1. Ag2HgBr2I2 in P1, under biaxial strain of +1.5% in the (010) plane: LAK calculated bandgap 1.7 eV
2. SiGe5P6 in Cm: HSE06+D3(BJ) volume 20 Å³ per atom
3. ordered Cd0.125Zn0.875S0.625Se0.375 in P3m1: PET-OMat-S (machine-learned potential) (remark: without LO-TO splitting) highest-frequency Γ mode without LO–TO splitting 324 cm^-1
4. YNiB2 in Amm2, +1.5% [100] uniaxial strain: r2SCAN+rVV10 density of electronic states g(E) within roughly 0.2 eV on either side of the Fermi level 0.561 states/eV per atom, mean carrier speed at the Fermi energy 2.837 10⁵ m/s, strain energy 1.676 meV/atom, applied uniaxial stress (σ > 0 for tension) 2.528 GPa